Simulation summary

Hf2Ni2PbSi (space group P-4m2) / SevenNet-0 (machine-learned potential) / energy of mixing from HfNiSi and HfNiPb in the F-43m structure 31.08 meV/atom